Calculations on a neutral vacancy on the Fe sublattice (site 2 of 4) in Fe7Ni [R-3m] (iron-rich, 32 atoms/cell) with r2SCAN+rVV10 (remark: doubtful: it includes the strain energy of another functional's geometry) yield a defect formation energy of 1.7 eV.
Calculations on a neutral Si-on-Ru antisite defect in Sc3Ru3Ge2Si [P-62m] (27-atom host supercell, chemical potentials taken from the elemental phases) with rev-vdW-DF2 (remark: doubtful: it includes the strain energy of another functional's geometry) yield a defect formation energy of 1.8 eV.
With PET-OMat-S (machine-learned potential), we obtain for a neutral B vacancy in Pt2Ni3B2 [C2/m] (35-atom cell, from the pure elements) a defect formation energy of 0.8 eV.
Calculations on a neutral Sn-on-Cd antisite in CdSnGe2O7 [Imma] (44-atom cell, from the pure elements) with SCAN (remark: doubtful: it includes the strain energy of another functional's geometry) yield a defect formation energy of 1.4 eV.
With DFT-HSE06, we obtain for a neutral vacancy on the Pt sublattice (site 2 of 2) in TiSnPt2S8 [P3m1] (36-atom host supercell, chemical potentials taken from the elemental phases) (remark: doubtful: it includes the strain energy of another functional's geometry) a defect formation energy of 6.0 eV.
Calculations on a neutral Ga-on-As antisite in Ga4N2PAs [Pm] (32-atom cell, from the pure elements) with DFT-HSE06 (remark: doubtful: it includes the strain energy of another functional's geometry) yield a defect formation energy of 1.5 eV.
Calculations on a neutral vacancy on the Cd sublattice in MgCdSTe [Pmm2] (32-atom host supercell, chemical potentials taken from the elemental phases) with optB88-vdW (remark: doubtful: it includes the strain energy of another functional's geometry) yield a defect formation energy of 2.6 eV.
Calculations on a neutral vacancy on the As sublattice (site 1 of 4) in Ga2PAs [P1] (32-atom host supercell, chemical potentials taken from the elemental phases) with DFT (LDA) (remark: doubtful: it includes the strain energy of another functional's geometry) yield a defect formation energy of 3.4 eV.
With DFT-r2SCAN, we obtain for a neutral vacancy on the I sublattice in Ag4Br3I [I-42m] (32-atom host supercell, chemical potentials taken from the elemental phases) (remark: doubtful: the cell, or its vacuum, may be too small for this result) a defect formation energy of 2.5 eV.
Calculations on a neutral O interstitial in HfIrRh2 [P4/mmm] (32-atom cell, from the pure elements) with r2SCAN+D3(BJ)-ATM yield a defect formation energy of -0.6 eV.
Calculations on a neutral Bi-on-Au antisite in CaAuBi2 [P4/nmm] (32-atom cell, from the pure elements) with DFT-r2SCAN yield a defect formation energy of 0.9 eV.
With DFT-r2SCAN, we obtain for a neutral Ti-on-Ga antisite in TiRhPdGa [I-4m2] (32-atom cell, from the pure elements) a defect formation energy of 0.9 eV.
With PET-MAD-S 1.6 (machine-learned potential), we obtain for a neutral vacancy on the vanadium sublattice in TiV2Si6 [C222] (36-atom host supercell, chemical potentials taken from the elemental phases) a defect formation energy of 3.8 eV.
Calculations on a neutral vacancy on the Sc sublattice (8-fold site) in Sc4BiSe2 [P21/m] (28-atom host supercell, chemical potentials taken from the elemental phases) with DFT-r2SCAN yield a defect formation energy of 1.4 eV.
With DFT-PBEsol, we obtain for a neutral vacancy on the Ge sublattice in SnGe3Te4 [R3m] (32-atom host supercell, chemical potentials taken from the elemental phases) a defect formation energy of 0.5 eV.
With DFT-HSE06, we obtain for neutral interstitial N in Hf3Rh2NiGa2Al [Cm] (27-atom host supercell, chemical potentials taken from the elemental phases) (remark: doubtful: it includes the strain energy of another functional's geometry) a defect formation energy of -0.6 eV.
Calculations on a neutral vacancy on the Ta sublattice (site 1 of 2) in Ti3Ta2Nb2N7 [Cm] (42-atom host supercell, chemical potentials taken from the elemental phases) with r2SCAN+D3(BJ)-ATM yield a defect formation energy of 2.8 eV.
Calculations on a neutral Sn vacancy (site 3 of 4) in Sn4PtS9Se [P3m1] (45-atom cell, from the pure elements) with PET-OMat-S+D3(BJ) (machine-learned potential) yield a defect formation energy of 3.1 eV.
With DFT-r2SCAN, we obtain for a neutral Ba vacancy (site 2 of 2) in Ba3ScPb2O9 [P-3m1] (30-atom cell, from the pure elements) a defect formation energy of 10.3 eV.
With DFT-PBEsol, we obtain for a neutral Ti-on-Sn antisite defect in Ti3Sn [Pm-3n] (tin-rich, 32 atoms/cell) a defect formation energy of 1.8 eV.
Calculations on a neutral vacancy on the Al sublattice (12-fold site) in TiIrAl5 [P4/mmm] (28-atom host supercell, chemical potentials taken from the elemental phases) with MS-B86bl (remark: doubtful: it includes the strain energy of another functional's geometry) yield a defect formation energy of 1.6 eV.
Calculations on a neutral Cu-on-Pd antisite defect in PtPdCu6 [P4/mmm] (32-atom host supercell, chemical potentials taken from the elemental phases) with DFT-PBEsol yield a defect formation energy of 0.3 eV.
With optB86b-vdW, we obtain for neutral interstitial S in In3GaSe2S2 [Cm] (24-atom host supercell, chemical potentials taken from the elemental phases) (remark: doubtful: it includes the strain energy of another functional's geometry) a defect formation energy of 1.1 eV.
Calculations on a neutral vacancy on the Mg sublattice (site 1 of 2) in Mg3Pb4Se7 [C2/m] (42-atom host supercell, chemical potentials taken from the elemental phases) with r2SCAN+SOC (remark: doubtful: it includes the strain energy of another functional's geometry) yield a defect formation energy of 3.3 eV.
With BEEF-vdW, we obtain for a neutral vacancy on the Se sublattice (site 1 of 8) in TiSnPt2Se8 [P3m1] (36-atom host supercell, chemical potentials taken from the elemental phases) (remark: doubtful: it includes the strain energy of another functional's geometry) a defect formation energy of 1.7 eV.
Calculations on a neutral vacancy on the Hg sublattice (site 2 of 3) in Hg3Zn2SeTe4 [Imm2] (30-atom host supercell, chemical potentials taken from the elemental phases) with N12 (remark: doubtful: it includes the strain energy of another functional's geometry) yield a defect formation energy of 1.7 eV.
Calculations on neutral interstitial H in BeZnTe2 [P-4m2] (32-atom host supercell, chemical potentials taken from the elemental phases) with MACE-MPA-0 (machine-learned potential) yield a defect formation energy of 1.2 eV.
Calculations on a neutral vacancy on the O sublattice (site 2 of 5) in NaBaScSi2O7 [P21/m] (24-atom host supercell, chemical potentials taken from the elemental phases) with SOGGA11 yield a defect formation energy of 4.9 eV.
With DFT-r2SCAN, we obtain for a neutral vacancy on the Sc sublattice (next to 6 S) in Sc4SbS3 [P63/mmc] (48-atom host supercell, chemical potentials taken from the elemental phases) a defect formation energy of 1.2 eV.
Calculations on a neutral vacancy on the Si sublattice (site 9 of 11) in Ge3Si11C2 [P1] (32-atom host supercell, chemical potentials taken from the elemental phases) with MS-PBEl (remark: doubtful: it includes the strain energy of another functional's geometry) yield a defect formation energy of 1.7 eV.
With r2SCAN+D3(BJ), we obtain for neutral interstitial H in double perovskite LiLa2RuO6 (40-atom host supercell, chemical potentials taken from the elemental phases) (remark: not the ground state; doubtful: it includes the strain energy of another functional's geometry) a defect formation energy of -0.1 eV.
Calculations on a neutral Tc-on-Li antisite defect in LiTcF6 [Fm-3m] (32-atom host supercell, chemical potentials taken from the elemental phases) with PET-MAD-S 1.6 (machine-learned potential) yield a defect formation energy of 3.3 eV.